First-principles data

When the gas-phase ligand exchange TiF4 + BBr3 → TiBrF3 + BBr2F is calculated with transition-state theory with Eckart tunneling on PW6B95-D3(BJ)//ωB97X-D3(BJ) (remark: not checked against measurements), the log₁₀ of the rate coefficient in cm³ molecule⁻¹ s⁻¹ at 100 °C in the high-pressure limit is -16.6, the log₁₀ of the rate coefficient in cm³ molecule⁻¹ s⁻¹ at 200 °C in the high-pressure limit is -16.0, the log₁₀ of the rate coefficient in cm³ molecule⁻¹ s⁻¹ at 300 °C in the high-pressure limit is -15.5 and the log₁₀ of the rate coefficient in cm³ molecule⁻¹ s⁻¹ at 400 °C in the high-pressure limit is -15.2.

We ran transition-state theory with Eckart tunneling on ωB97M-V//ωB97X-D3(BJ) on the gas-phase protolysis GeH3OH + H2O → GeH2(OH)2 + H2 (remark: this method missed its lab check on rates) and found that its log₁₀ of the rate coefficient in cm³ molecule⁻¹ s⁻¹ at 100 °C in the high-pressure limit is -35.5, its log₁₀ of the rate coefficient in cm³ molecule⁻¹ s⁻¹ at 200 °C in the high-pressure limit is -31.0, its log₁₀ of the rate coefficient in cm³ molecule⁻¹ s⁻¹ at 300 °C in the high-pressure limit is -27.9 and its log₁₀ of the rate coefficient in cm³ molecule⁻¹ s⁻¹ at 400 °C in the high-pressure limit is -25.7.

We ran transition-state theory with Eckart tunneling on PBE0-D3(BJ)//ωB97X-D3(BJ) on the bimolecular gas-phase exchange BBr3 + SiH(CH3)3 → BHBr2 + SiBr(CH3)3 (remark: not checked against measurements) and found that its log₁₀ of the rate coefficient in cm³ molecule⁻¹ s⁻¹ at 100 °C in the high-pressure limit is -19.2, its log₁₀ of the rate coefficient in cm³ molecule⁻¹ s⁻¹ at 200 °C in the high-pressure limit is -18.3, its log₁₀ of the rate coefficient in cm³ molecule⁻¹ s⁻¹ at 300 °C in the high-pressure limit is -17.6 and its log₁₀ of the rate coefficient in cm³ molecule⁻¹ s⁻¹ at 400 °C in the high-pressure limit is -17.2.

We ran transition-state theory with Eckart tunneling on PBE0-D3(BJ)//ωB97X-D3(BJ) on the bimolecular gas-phase exchange SiHCl3 + SiF4 → SiHCl2F + SiClF3 (remark: not checked against measurements) and found that its log₁₀ of the rate coefficient in cm³ molecule⁻¹ s⁻¹ at 100 °C in the high-pressure limit is -36.9, its log₁₀ of the rate coefficient in cm³ molecule⁻¹ s⁻¹ at 200 °C in the high-pressure limit is -32.1, its log₁₀ of the rate coefficient in cm³ molecule⁻¹ s⁻¹ at 300 °C in the high-pressure limit is -29.0 and its log₁₀ of the rate coefficient in cm³ molecule⁻¹ s⁻¹ at 400 °C in the high-pressure limit is -26.7.